When Ba2MgV2Si4O14 (space group P1) is calculated with r2SCAN+U, the C45 is -4.8 GPa, the C46 is -4.4 GPa and the C56 is 0.7 GPa.

We ran r2SCAN meta-GGA on orthorhombic GaCo₆Mn₅ (space group Cmmm, No. 65) and found that its C44 is 158 GPa, its C55 is 160 GPa and its C66 is 79.8 GPa.

When HfZrZn2Ga2 (space group P-3m1) is calculated with r2SCAN meta-GGA, the C11 is 242 GPa, the C12 is 61.5 GPa, the C13 is 85.3 GPa, the C33 is 179 GPa, the C44 is 105 GPa and the C14 is -0.6 GPa.

When monoclinic AlPdNiF₆ (space group C2/c, No. 15) is calculated with r2SCAN+U, the C11 is 128 GPa, the C12 is 70.6 GPa, the C13 is 46.4 GPa, the C22 is 114 GPa, the C23 is 37.8 GPa and the C33 is 58.6 GPa.